r²SCAN+U+rVV10 gives KMnCrCl6 (P-31c, #163) a minimum Cr–Cl interatomic distance of 2.36 Å, a minimum Mn–Cl interatomic distance of 2.53 Å and a minimum K–Cl interatomic distance of 3.07 Å.
r²SCAN shifted to the HSE06 gap predicts that Kurrol's salt (NaPO3) (P21/c, #14) has a static refractive index n(0) of 1.52, a high-frequency dielectric constant of 2.32, a refractive index at 589 nm of 1.53, a static electronic birefringence of 0.014, an optical birefringence at 589 nm of 0.014 and a ν_d of 81. Experimentally, NaPO3 (amorphous) has a refractive index of 1.485 (at 589 nm, metaphosphate glass).
r2SCAN gives NdCrOS2 (C2/m, #12) an electron effective mass of 1.60 m_e.
r2SCAN predicts that Ni7Zn6Ge2 (Fd-3m, #227) has a germanium electric field gradient (V_zz) of 9.52 ×10²¹ V/m², an asymmetry parameter of the electric field gradient at Ge of 0.00, a magnitude of e²qQ/h at the Ge site of 45.1 MHz and a maximum germanium nuclear quadrupole resonance (NQR) frequency of 7.52 MHz.
r2SCAN gives Nb3Mo (P4/mmm, #123) a cell volume per atom of 17.3 Å^3/atom.
r2SCAN gives YbNi5Si3 (Pnma) a heat of formation of -0.66 eV per atom.
r²SCAN+U predicts that CuCoTeO6 (Pc, #7) has an effective mass of holes in the b direction of 2.3 m_e, a valence-band hole effective mass at an angle of 3° to the reciprocal axis a* of 2.5 m_e and a hole mass 3° off the c-axis of 2.8 m_e.
r2SCAN gives BaRhSn2 (Cmcm, #63) an imaginary part of the interband dielectric function at 3 eV of 11 and an imaginary part of the interband dielectric function at 5 eV of 6.8.
r²SCAN+rVV10 predicts that BaSrCuGa (R3m, #160) has a mean Bader charge on barium atoms of 0.84 e, a mean Bader charge on strontium atoms of 0.95 e, a mean Bader charge on copper atoms of -0.78 e and a mean Bader charge on gallium atoms of -1.01 e.
r²SCAN+rVV10 shifted to the HSE06 gap predicts that MnSbSe2Cl (C2/m) has a theoretical absorption edge offset above E_g of 0.24 eV, an energy at which direct absorption first reaches 10 per micrometre of 2.47 eV, an α_direct at λ = 589 nm of 0.00 per μm and an ideal solar cell efficiency for a 0.5 μm thick absorber with direct absorption only of 15.4 %.
r2SCAN gives ScPt5 (Cmmm) a minimum Sc–Pt interatomic distance of 2.76 Å and a nearest-neighbour spacing d(Pt–Pt) of 2.77 Å.
r²SCAN+rVV10 predicts that NaTlB2Cl8 (R-3, #148) has an in-plane electron effective mass m*_ab of 1.6 m_e and an effective mass of electrons along the crystallographic c axis of 10 m_e.
r2SCAN predicts that Zr2BN (Cmcm, #63) has a rigidity modulus of 130 GPa, an elastic modulus of 324 GPa, a Poisson coefficient of 0.24, a calculated density of 6.68 g/cm3, a B of 210 GPa and an elastic anisotropy (universal index) of 0.39.
r2SCAN predicts that AgZnGaF6 (P-31c, #163) has an energy separation between the two highest valence bands of 0.00 eV.
r2SCAN gives Y5Ge2Bi (I4/mcm, #140) a N(E_F) with SOC of 0.65 per eV per atom.
r2SCAN predicts that La2PdGa3 (P63/mmc, #194) has a Ga 4s electron count per atom (filled states) of 1.1, an occupied Ga 4s band centre relative to E_F of -6.25 eV, a Ga 4p electron count per atom (filled states) of 2.0 and an occupied Ga 4p band centre relative to E_F of -2.64 eV.